crystal & symmetry & system & functional & formation energy E_f [eV] \\
\hline
Y6C3Te2 & C2/m & V_Y^0, 4i, frac. coords. 0.27 0 0.82, μ_Y at the Y-rich limit & r2SCAN meta-GGA & 3.40 \\